reaction NH2* → NH* + H* on Si-terminated ZrSi2(021) (axes c < a < b) by rev-vdW-DF2 (remark: not checked against measurements) -> reaction energy with each species adsorbed separately -0.09 eV
dissociation of adsorbed BCl$_2$ into adsorbed BCl and Cl on Cu(111) by RPBE//rev-vdW-DF2 (remark: not checked against measurements) -> reaction energy with each species adsorbed separately -0.38 eV
the reaction CH3CH(CH3)OH* → CH3CH(CH3)O* + H* on Ir(111) by RPBE//rev-vdW-DF2 (remark: not checked against measurements) -> reaction energy with each species adsorbed separately 0.33 eV
Zn(C$_2$H$_5$)F adsorbate on Ru(0001) by RPBE//rev-vdW-DF2 (remark: the same calculation in rev-vdW-DF2 missed its lab check on binding energies) -> harmonic-oscillator adsorption free energy at 10 Pa, 200 °C 0.70 eV, harmonic-oscillator adsorption free energy at 10 Pa, 300 °C 0.94 eV, harmonic-oscillator adsorption free energy at 10 Pa, 400 °C 1.17 eV
amorphous HfO2 with 6.7 OH per nm², N atom (bonded to 2 C and Hf, and to Hf of the surface) of intact adsorbed HfCp(NMe2)3, coverage 0.84 per nm² by HSE06 ΔSCF on r2SCAN+rVV10 geometries (remark: not checked against measurements; one small patch, and a learned potential made the glass; at best metastable, as a reacted form is lower; a bond of the surface opens) -> N 1s core-level shift relative to N bonded to 2 C and one Hf in gas-phase CpHf(NMe2)3 -0.12 eV
reaction Ir(CH$_2$CHCH$_2$)(CH$_2$CHCH)* → Ir(CH$_2$CHCH$_2$)* + CH$_2$CHCH* on Si-terminated IrSi(011) (axes b < a < c) by harmonic transition-state theory on RPBE//rev-vdW-DF2 (remark: the barrier may be too low, as DFT didn't follow the whole path) -> decadic logarithm of the forward rate coefficient in s⁻¹ at 200 °C 11.0, decadic logarithm of the forward rate coefficient in s⁻¹ at 300 °C 11.5, decadic logarithm of the forward rate coefficient in s⁻¹ at 400 °C 11.9, log10 of the reverse reaction rate per site in s⁻¹ at unit coverages and 300 °C 5.6
the gas-phase reaction Al(NEtMe)3 + HF → AlF(NEtMe)2 + HNEtMe by PBE0-D3(BJ) (remark: not checked against measurements) -> reaction enthalpy ΔH$_r$ at T = 298 K -103.7 kJ/mol, ΔS$_{rxn}$ at 298 K and 1 bar 40 J/(mol K)
α-quartz SiO$_2$, silicon-site bismuth by G₀W₀@r2SCAN + r2SCAN relaxation energies (remark: spin-orbit coupling matters here, and is left out; a charge may not be stable; an unsure finite-size correction; may be too deep; the host's gap may be too narrow; not converged with the cell's size; not checked against measurements) -> (-/3-) CTL above the VBM 8.96 eV
InGaZnO$_4$ in a low-density amorphous state at 5.24 g/cm³, Zn atom (with a share of the trapped electrons; neighbours O at 1.94 and 1.99 Å; nearest metal Ga at 2.46 Å; 3.83 Å from the defect) at interstitial H (charge -1; as a hydroxyl; nearest metals Zn at 2.7 Å, In at 2.7 Å, Ga at 3.0 Å, Ga at 3.1 Å and In at 3.2 Å) by DFT (r2SCAN) (remark: a learned potential made the glass; metals trap two of the electrons, and in HSE06 such forms are almost never as stable as charge +1; includes a lasting rearrangement of the glass) -> sphere-projected s population difference for the same atom (defective minus defect-free) 0.06
gas-phase reaction IrF5 → IrF4 + F by a collision-limit estimate on ωB97M-V//PBE0-D3(BJ) (remark: not checked against measurements) -> upper bound on log10(k∞/s⁻¹) at 200 °C -2.6, upper bound on log10(k∞/s⁻¹) at 300 °C 0.7, upper bound on log10(k∞/s⁻¹) at 400 °C 3.0
the gas-phase silylation MoO2Br2 + Si2H6 → MoO2(SiH3)Br + SiH3Br by PW6B95-D3(BJ)//ωB97X-D3(BJ) (remark: not checked against measurements; DFT didn't confirm the whole path; part of the path wasn't followed, so the barrier may be higher) -> enthalpy of the singlet transition state relative to the separated reactants at 298 K 113.1 kJ/mol
gaseous InF2(NH2), name: amidodifluoroindium by ωB97M-V without VV10//ωB97X-D3(BJ) -> permanent dipole moment 3.74 D
the gas-phase reaction AsH2(hmds) → AsH2 + hmds, hmds: bis(trimethylsilyl)amido by r2SCAN-D4//PBE0-D3(BJ) (remark: not checked against measurements) -> bond dissociation energy at 298 K (as an enthalpy) 259.6 kJ/mol
bromine–rhodium neutral-atom pair in isolation, lowest-energy state found, separate α and β spatial orbitals by scalar-relativistic r2SCAN -> net number of unpaired electrons at 1.6 Å 2, net number of unpaired electrons at 1.8 Å 2, net number of unpaired electrons at 2 Å 2, net number of unpaired electrons at 2.2 Å 2
electron-induced ion-pair dissociation of gaseous GeH$_2$(NH$_3$) into NH$_3$⁺ and GeH$_2$⁻ by B2GP-PLYP-D3(BJ)//ωB97X-D3(BJ) (remark: not checked against measurements) -> thermodynamic threshold energy at 0 K 9.94 eV
gas-phase reaction Li(dmae) → Li + dmae, dmae: 2-dimethylaminoethoxo by a collision-limit estimate on CCSD(T)//PBE0-D3(BJ) (remark: not checked against measurements) -> upper bound on log10(k∞/s⁻¹) at 200 °C -30.0, upper bound on log10(k∞/s⁻¹) at 300 °C -21.8, upper bound on log10(k∞/s⁻¹) at 400 °C -16.0
amorphous InGaZnO_x (In/Ga/Zn molar ratio 5/1/6), In atom (bonded to 6 O; 2.63 Å from the defect) at interstitial H (charge +1; as a hydroxyl; nearest metals In at 2.6 Å, In at 2.6 Å, In at 2.7 Å, In at 2.8 Å and Zn at 3.5 Å) by LAK on r2SCAN geometries (remark: such values missed their lab check, which had only other elements; a learned potential made the glass; includes a lasting rearrangement of the glass) -> ¹¹⁵In quadrupolar coupling constant C_Q -193 MHz
Mo(CH3NCH2)(N(CH3)2) adsorbed on Si-terminated tetragonal MoSi2(112) by rev-vdW-DF2 (remark: this method missed its lab check) -> ΔE$_{form}$ (ref. Mo(s), CH$_4$(g), NH$_3$(g), H$_2$(g)) 2.00 eV
4H-SiC, nitrogen–oxygen complex ($\mathrm{N_{C}}$–$\mathrm{O_{i}}$), 4H polytype, charge +1, on the C site with 4 Si at 1.88 to 1.90 Å, atom: O with 1 C at 1.42 Å and 1 Si at 1.59 Å, part of the defect by DFT (r2SCAN) -> ground-state q$_{Bader}$(O) -1.46 e
breakup of the free negative ion TiOCl⁻ into TiCl⁻ and O fragments by ωB97M-V//ωB97X-D3(BJ) (remark: not checked against measurements) -> D(0 K) 7.14 eV
Rh(111) with a terrace Cl coverage of 1.0 nm⁻², etch step *RhCl2 + *Cl → RhCl3(g) (the Rh is an adatom, and takes Cl from the terrace), A = 0.99 nm² per surface cell by transition-state theory on rev-vdW-DF2//r2SCAN+rVV10 (remark: not checked against measurements; a higher saddle may lie on the way; its electronic state is in doubt; r2SCAN+rVV10's magnetism here may be an artefact; the products lie above the transition state) -> log10(k/s⁻¹) for barrier crossing at 25 °C 6.5, log10(k/s⁻¹) for barrier crossing at 250 °C 9.2, log10(k/s⁻¹) for barrier crossing at 600 °C 10.6
gaseous WSF4⁺, doublet, cation of: tetrafluorosulfidotungsten by ωB97X-D3(BJ) -> lowest Hirshfeld spin population on a single F atom -0.01, maximum Hirshfeld net spin (α − β) at any one fluorine centre 0.05
dissociation of gaseous ZrCl$_2$Br$_2$⁺ into ZrClBr$_2$ and Cl⁺ by ωB97M-V//ωB97X-D3(BJ) (remark: not checked against measurements) -> D(0 K) 7.37 eV
amorphous Al$_2$O$_3$ on an amorphous InGaZnO$_4$ substrate, Al atom (bonded to 5 O at 1.81 to 2.02 Å; 4.7 Å into the amorphous Al2O3 from the interface) in a stack by PBEsol ΔSCF on HSE06 geometries (remark: atoms' shifts narrowly missed their lab check; one small model of the interface; the frozen core made Al's shifts 12% off in test molecules) -> Al 2p BE shift (reference: mean peak position inside the amorphous Al$_2$O$_3$ film) 0.39 eV, initial-state Al 2p core-level shift with respect to the average line position inside the a-Al$_2$O$_3$ 0.46 eV, total minus initial-state Al 2p core-level shift (both relative to the mean line inside the amorphous Al$_2$O$_3$) -0.07 eV